{"formula": "cobalt aluminide", "sg": "No. 221", "case": "random distribution of interstitial oxygen, 2.8 defects per 100 lattice sites, initialized ferromagnetically, no phonons, orientationally averaged", "xc": "LDA + Kubo-Greenwood on PBEsol geometries", "remark": "not checked against measurements; the interstitials may not be on their most stable site; another site could change it twofold or more", "spin-up residual resistivity (spin parallel to the initial moments) [μΩ·cm]": 190, "single-spin-channel residual resistivity ρ_0 (spin antiparallel to the initial magnetisation) [μΩ·cm]": 190}
{"formula": "cobalt disilicide", "sg": "No. 225", "case": "random distribution of silicon vacancies, 18% of Si sites or 12.1 defects per 100 total sites, initial magnetic moments parallel, no phonons, isotropic average", "xc": "r2SCAN + Kubo-Greenwood on PBEsol geometries", "remark": "the true value may be far higher, owing to localization; the lattice partly rebuilt itself on relaxing; a cell changed shape, which a film might not allow; not fully relaxed; this functional tends to overestimate metals' moments", "spin-up residual resistivity (spin parallel to the initial moments) [μΩ·cm]": 590, "single-spin-channel residual resistivity ρ_0 (spin antiparallel to the initial magnetisation) [μΩ·cm]": 660}
{"formula": "pentatitanium trisilicide", "sg": "No. 193", "case": "random distribution of titanium vacancies, 10% of Ti sites or 6.2 defects per 100 total sites, initial magnetic moments parallel, no phonons, isotropic average", "xc": "PBEsol + Kubo-Greenwood", "remark": "the host has few or slow carriers, so it may be off severalfold; relaxed without spin", "spin-up residual resistivity (spin parallel to the initial moments) [μΩ·cm]": 490, "single-spin-channel residual resistivity ρ_0 (spin antiparallel to the initial magnetisation) [μΩ·cm]": 490}
{"formula": "vanadium disilicide", "sg": "No. 180", "case": "random distribution of silicon vacancies, 9% of Si sites or 5.8 defects per 100 total sites, initial magnetic moments parallel, no phonons, isotropic average", "xc": "r2SCAN + Kubo-Greenwood on PBEsol geometries", "remark": "the host has few or slow carriers, so it may be off severalfold; some moments ended antiparallel, which may not be the lowest order; this functional tends to overestimate metals' moments", "spin-up residual resistivity (spin parallel to the initial moments) [μΩ·cm]": 360, "single-spin-channel residual resistivity ρ_0 (spin antiparallel to the initial magnetisation) [μΩ·cm]": 350}
{"formula": "titanium monosilicide", "sg": "No. 62", "case": "random distribution of Ti on the Si sublattice, 6% of Si sites or 3.1 defects per 100 total sites, initial magnetic moments parallel, no phonons, isotropic average", "xc": "LDA + Kubo-Greenwood on PBEsol geometries", "remark": "may be somewhat high, as the method gives the perfect crystal a resistivity too; the host has few or slow carriers, so it may be off severalfold; relaxed without spin", "spin-up residual resistivity (spin parallel to the initial moments) [μΩ·cm]": 310, "single-spin-channel residual resistivity ρ_0 (spin antiparallel to the initial magnetisation) [μΩ·cm]": 310}
{"formula": "dicobalt silicide", "sg": "No. 62", "case": "atomic site-swapping disorder, Bragg–Williams S = 0.74 (1 perfect order, 0 complete disorder), ferromagnetic initial moments, no thermal vibrations, orientationally averaged", "xc": "LDA + Kubo-Greenwood on PBEsol geometries", "remark": "not checked against measurements; may be somewhat high, as the method gives the perfect crystal a resistivity too; the host has few or slow carriers, so it may be off severalfold; any ferromagnetism of this host is weak, and may not be real", "spin-up residual resistivity (spin parallel to the initial moments) [μΩ·cm]": 260, "single-spin-channel residual resistivity ρ_0 (spin antiparallel to the initial magnetisation) [μΩ·cm]": 390}